Li2MgHfO4 (P2/c, no. 13); r2SCAN; enthalpy of formation -2.99 eV atom⁻¹
Na2LiBa4AgTe4F4 (P-4m2, no. 115); HSE06; calculated electronic band gap 3.04 eV
MoPo2 (P63/mmc), (0001) surface; r2SCAN+rVV10; valence band maximum below the vacuum level 4.48 eV
Mg2Ta2Mo3N8 (Cmc21, no. 36), (134) facet; PBEsol (remark: may be polar); surface energy γ 2.58 J/m^2
CeSc3In4(BO3)8 (R-3, no. 148); HSE06; mean atomic volume 10.7 Å³ per atom
Mg2SeS3 (P21, no. 4); r2SCAN+rVV10; bulk modulus B_0 65 GPa
Zn3TeSe2 (P3m1, no. 156); the study of doping limits (r2SCAN, against HSE06's band edges); VBM-referenced Fermi energy at the hole-doping limit -0.91 eV; n-type doping limit below the conduction band minimum -0.17 eV
TaCu3Po4 (P-43m, no. 215); HSE06; calculated electronic band gap 1.42 eV
Bi11Te10Se4Cl6 (R-3m), (0001) surface; r2SCAN+rVV10; workfunction 6.93 eV
Na2Si(PO4)2 (P-3, no. 147), compare: mixture; PBEsol against the same mixture; PBEsol energy relative to the mixture of competing phases 14 meV/atom
Y9Hf10N20 (P-1); r2SCAN; total magnetic moment per atom 0.00 Bohr magnetons per atom
PdGaF7 (C2/c, no. 15), (010) facet; r2SCAN+rVV10; electron affinity at the semilocal level 9.24 eV; IE (semilocal DFT) 9.96 eV
Zr8TiNbZn2Sb4 (C2, no. 5); r2SCAN+rVV10; average vacancy-set energy 2.05 eV
Cs11NaMg2Ge16 (P21, no. 4), (001) facet; r2SCAN; valence band maximum below the vacuum level 2.79 eV
rhombohedral yttrium oxyfluoride; r2SCAN; self-trapping energy of the hole polaron 0.97 eV; self-trapped hole level depth 2.80 eV
KF (Fm-3m), face: (1 1 1), rich: K; r2SCAN; surface energy of the most stable (111) termination in the K-rich limit 0.49 J/m^2; WF of the (111) termination with the lowest surface energy at the K-rich chemical potential limit 2.13 eV
PdRuTe4 (P21/c); r2SCAN+rVV10; enthalpy of formation -0.33 eV atom⁻¹
BeSnO3 (R-3c, no. 167); HSE06; calculated minimum direct energy gap 4.45 eV; bandgap calculated with spin–orbit coupling (SOC) 4.45 eV
LiScU2O4Cl8 (P-1); r2SCAN+rVV10; density 4.10 g/cc; E_compound − E_competing phases 13 meV/atom; crystal binding energy relative to isolated atoms 5.02 eV atom⁻¹
B2 FeCo (Pm-3m, no. 221); BEEF-vdW; enthalpy of formation -0.10 eV atom⁻¹
Ti2Co2GeTe (I-42d, no. 122); DD-r2SCANH with spin-orbit coupling; excess of the smallest direct bandgap over the fundamental bandgap at the DD-r2SCANH level 0.00 eV
Cs2LiFe(AsO4)2 (Pc); r2SCAN+U; enthalpy of formation -1.85 eV atom⁻¹
Co2Ni2N (Pmma, no. 51); r2SCAN; bulk modulus B_0 204 GPa
GdSBr (Pmmn); r2SCAN+rVV10; mean atomic volume 29.7 Å³ per atom